{"compound": "Ca3FeNb2O9", "space_group": "P-3m1", "method": "DFT-PBEsol", "formation energy [eV per atom]": -2.65}
{"compound": "SrAgLaIn", "space_group": "P4mm", "method": "DFT-PBEsol", "formation energy [eV per atom]": -0.36}
{"compound": "Lu2NbPO8", "space_group": "P-42m", "method": "DFT-PBEsol", "formation energy [eV per atom]": -3.04}
{"compound": "NaLi2As", "space_group": "Fm-3m", "method": "PET-OMat-S (machine-learned potential)", "formation energy [eV per atom]": -0.60}
{"compound": "Ba3SnO4", "space_group": "I4/mmm", "method": "optB88-vdW", "formation energy [eV per atom]": -2.38}
{"compound": "NaCdIrH6", "space_group": "F-43m", "method": "revTPSS", "formation energy [eV per atom]": -0.10}
{"compound": "IrGe2", "space_group": "Pnnm", "method": "DFT-PBEsol", "formation energy [eV per atom]": -0.26}
{"compound": "LaLuCu2O4", "space_group": "P-3m1", "method": "r2SCAN+rVV10", "remark": "doubtful: it includes the strain energy of another functional's geometry", "formation energy [eV per atom]": -2.53}
{"compound": "NaPbSb", "space_group": "F-43m", "method": "DFT (r2SCAN)", "formation energy [eV per atom]": -0.27}
{"compound": "Ru3Ga", "space_group": "I4/mmm", "method": "RPA@PBEsol", "remark": "doubtful: it includes the strain energy of another functional's geometry", "formation energy [eV per atom]": 0.00}
{"compound": "KCuGaBO4", "space_group": "I-4", "method": "DFT (r2SCAN)", "formation energy [eV per atom]": -1.75}
{"compound": "In2AlGaTe4", "space_group": "I-42m", "method": "DFT-PBEsol", "formation energy [eV per atom]": -0.30}
{"compound": "NiCu2Pt", "space_group": "P4/mmm", "method": "hybrid DFT (HSE06)", "remark": "doubtful: it includes the strain energy of another functional's geometry", "formation energy [eV per atom]": -0.05}
{"compound": "Rb2Ca2PAs", "space_group": "P4mm", "method": "DFT (r2SCAN)", "formation energy [eV per atom]": -1.00}
{"compound": "Ir2Ni4In2BC", "space_group": "I4/mmm", "method": "r2SCAN+rVV10", "formation energy [eV per atom]": -0.10}
{"compound": "PbGe3Te8", "space_group": "P422", "method": "PET-MAD-S 1.6 (machine-learned potential)", "formation energy [eV per atom]": 0.04}